Simulation summary

At the RPBE//rev-vdW-DF2 level, the splitting of surface-bound NH<sub>3</sub> into surface-bound NH<sub>2</sub> and H on the rhodium (211) surface already carrying 1.7 cyclopentadienyl ligands per square nanometer (1.78 nm² cell) (remark: the search may have missed a lower arrangement of the layer; the clean surface's cell may differ in width) shows an energy of the transition state less that on the clean surface, both relative to the gas of 0.17 eV.
At the r2SCAN+rVV10//rev-vdW-DF2 level, the reaction Ir(C2H4)2(acac)* → Ir(C2H4)(acac)* + C2H4* on Ir(111) precovered with 2.5 acac per nm² (1.61 nm² cell, acac: acetylacetonate) (remark: the same calculation in rev-vdW-DF2 missed its lab check on clean surfaces' barriers; the barrier may be far too high, as the path may not begin at the reactant's lowest pose; it binds differently on the clean surface; the clean surface's value is doubtful) shows an energy of the transition state less that on the clean surface, both relative to the gas of 2.84 eV.
According to r2SCAN+rVV10//rev-vdW-DF2, the reaction N2H4* → 2 NH2* on Mo(110) precovered with 1.1 PhMe per nm² (1.75 nm² cell) (remark: the same calculation in rev-vdW-DF2 missed its lab check on clean surfaces' barriers; the clean surface's cell may differ in width) has an energy of the transition state less that on the clean surface, both relative to the gas of 0.22 eV.
At the RPBE//rev-vdW-DF2 level, the splitting of surface-bound N<sub>2</sub>H<sub>4</sub> into surface-bound NH<sub>2</sub>NH and H on the ruthenium (10-15) surface already carrying 1.8 cyclopentadienyl ligands per square nanometer (1.69 nm² cell) (remark: the clean surface's cell may differ in width) shows an energy of the transition state less that on the clean surface, both relative to the gas of 0.41 eV.
At the optB88-vdW//rev-vdW-DF2 level, the SiH<sub>3</sub>N(CH<sub>3</sub>)<sub>2</sub>* → SiH<sub>2</sub>N(CH<sub>3</sub>)<sub>2</sub>* + H* step on Co/Si-terminated CoSi(100) carrying 0.6 preadsorbed 1,4-diisopropyl-1,4-diazabutadiene (iPr-dad) ligands per nm² (1.56 nm² cell, iPr-dad: 1,4-diisopropyl-1,4-diazabutadiene) (remark: the same calculation in rev-vdW-DF2 missed its lab check on clean surfaces' barriers; the clean surface's cell may differ in width; the top lies below the separated reactants or products) shows an energy of the transition state less that on the clean surface, both relative to the gas of -0.13 eV.
According to rev-vdW-DF2, the reaction Ti(CH3)2Cp2* → Ti(cyclo[CCHCHCHCH])(CH3)2(Cp)* + H* on Si-terminated C54-TiSi2(111) precovered with 8.8 Cl per nm² (1.82 nm² cell) (remark: this method missed its lab check on clean surfaces' barriers; the barrier may be far too high, as the path may not begin at the reactant's lowest pose; the surface itself rearranges; counts from the reactant's rearranged layer; the top may be too high, as its layer is in a higher form than the reactant's; may include a further rebuilding of the surface; it binds differently on the clean surface) has an energy of the transition state less that on the clean surface, both relative to the gas of 1.73 eV.
At the RPBE//rev-vdW-DF2 level, the reaction SiH3CH3* → SiH2CH3* + H* on Si-terminated IrSi(011) (axes b < a < c) precovered with 8.9 CH3 per nm² (1.57 nm² cell) (remark: the layer has a lower arrangement that the search missed; counts from the reactant's rearranged layer; the top may be too high, as its layer is in a higher form than the reactant's; the clean surface's value is doubtful) shows an energy of the transition state less that on the clean surface, both relative to the gas of 2.88 eV.